DFT results

With r2SCAN+rVV10, we obtain for UOBr<sub>4</sub> (space group I4/m) an electron effective mass m<sub>e</sub>* along the c direction of 22 mₑ. With r²SCAN, we obtain for Mg<sub>2</sub>As<sub>2</sub>O<sub>7</sub>·2H<sub>2</sub>O (space group P2<sub>1</sub>/c) an elastic constant C<sub>46</sub> of -5.2 GPa. Calculations on C16H12N2S2 (space group P21/m) with r2SCAN+rVV10 yield an E_above_hull of 219 meV atom⁻¹, a cohesion energy of 5.18 eV per atom and a density of 1.59 g/cm^3. With r²SCAN, we obtain for La<sub>2</sub>Mg<sub>4</sub>IrPt (space group Amm2) an elastic constant C<sub>11</sub> of 87.0 GPa, an elastic constant C<sub>12</sub> of 59.5 GPa, an elastic constant C<sub>13</sub> of 34.9 GPa, an elastic constant C<sub>22</sub> of 95.2 GPa, an elastic constant C<sub>23</sub> of 54.7 GPa and an elastic constant C<sub>33</sub> of 105 GPa. Calculations on AuAlS<sub>2</sub> (space group C2/c) with r²SCAN yield an aluminum electric field gradient (V<sub>zz</sub>) of 2.01 ×10²¹ V/m², a (V<sub>xx</sub> − V<sub>yy</sub>)/V<sub>zz</sub> at the Al site of 0.50, a magnitude of C<sub>Q</sub>(Al) of 7.12 MHz, a highest Al NQR frequency of 2.04 MHz, a sulfur electric field gradient (V<sub>zz</sub>) of 6.17 ×10²¹ V/m² and a (V<sub>xx</sub> − V<sub>yy</sub>)/V<sub>zz</sub> at the S site of 0.08. Calculations on SrPt<sub>2</sub>GaGe (space group P4/nmm) with r²SCAN yield a calculated E<sub>g</sub> of 0.00 eV. Calculations on Ni<sub>6</sub>AuZnN<sub>2</sub> (space group Fm-3m) with r²SCAN yield an incompressibility of 223 GPa. With r2SCAN+rVV10 shifted to the HSE06 gap, we obtain for C<sub>30</sub>H<sub>36</sub>B<sub>2</sub>O<sub>4</sub> (space group P-1) a static refractive index n(0) of 1.76, a high-frequency dielectric constant ε<sub>∞</sub> of 3.08, a n(589 nm) of 1.81, a birefringence in the long-wavelength limit of 0.344, a Δn(589 nm) of 0.411 and an Abbe coefficient of 19. Calculations on Ag<sub>3</sub>Bi<sub>3</sub>InSe<sub>8</sub> (space group R-3m) with r2SCAN+rVV10 yield an unscreened free-carrier plasma energy ħω_p of 2.88 eV, a minimum Drude plasma frequency over polarization directions of 2.62 eV, a lowest plasmon energy of 15.78 eV, a solar energy absorption of an opaque layer of 55 %, a T<sub>lum</sub> (film thickness 10 nm) of 17 % and a width of the photon-energy range with hyperbolic dispersion of 0.00 eV. Calculations on C12H8Cl3NO2S (space group P-1) with r2SCAN+rVV10 yield a C 2p orbital occupancy per atom of 2.8, a centroid of the occupied C 2p PDOS (E<sub>VBM</sub> = 0) of -4.47 eV, a H 1s orbital occupancy per atom of 0.7, a centroid of the occupied H 1s PDOS (E<sub>VBM</sub> = 0) of -5.66 eV, an O 2p orbital occupancy per atom of 4.8 and a centroid of the occupied O 2p PDOS (E<sub>VBM</sub> = 0) of -3.18 eV. With r²SCAN, we obtain for Li<sub>3</sub>La<sub>2</sub>AlSn<sub>4</sub> (space group P-4m2) a lanthanum electric field gradient (V<sub>zz</sub>) of 4.61 ×10²¹ V/m², a (V<sub>xx</sub> − V<sub>yy</sub>)/V<sub>zz</sub> at the La site of 0.85, a magnitude of C<sub>Q</sub>(La) of 23.0 MHz, a highest La NQR frequency of 4.54 MHz, an aluminum electric field gradient (V<sub>zz</sub>) of -0.19 ×10²¹ V/m² and a (V<sub>xx</sub> − V<sub>yy</sub>)/V<sub>zz</sub> at the Al site of 0.00. With r²SCAN, we obtain for Mg<sub>7</sub>InSn<sub>2</sub> (space group I4/mmm) a mean net atomic charge of Mg from Bader analysis of 1.37 e, a mean net atomic charge of In from Bader analysis of -3.45 e and a mean net atomic charge of Sn from Bader analysis of -3.08 e. With r²SCAN, we obtain for BaSr2Mg2In2 (space group R-3m) a plasma frequency of 1.73 eV, a root mean square (RMS) electron velocity on the Fermi surface of 3.72 ×10⁵ m/s, a product of resistivity and mean free path of 67.3 ×10⁻¹⁶ Ω m², a plasma frequency along the direction where it is lowest of 1.66 eV, a maximum plasma frequency of 1.76 eV and a ρ<sub>0λ</sub> along the best axis of 64.7 ×10⁻¹⁶ Ω m². With r²SCAN, we obtain for Ti<sub>2</sub>FeNiSb<sub>2</sub> (space group R3m) an electron effective mass for density of states calculations of 7.0 mₑ, a N<sub>c</sub> at 300 K of 4.6e+20 cm⁻³, an energy separation between the two lowest conduction bands of 0.10 eV, a hole effective mass of 1.4 mₑ, an effective hole mass for density of states calculations of 2.8 mₑ and an effective density of states in the valence band at 300 K of 1.2e+20 cm⁻³. Calculations on C5H8N6O (space group P21/c) with r2SCAN+rVV10 yield an E_above_hull of 126 meV atom⁻¹, a cohesion energy of 4.66 eV per atom and a density of 1.44 g/cm^3. With r²SCAN, we obtain for MnIrS<sub>3</sub> (space group R-3) a shear modulus of elasticity of 43.4 GPa, a Young's modulus (Y) of 114 GPa, a Poisson's ratio ν of 0.32, a density of 6.55 g/cm^3, a B of 101 GPa and an A^U of 0.48.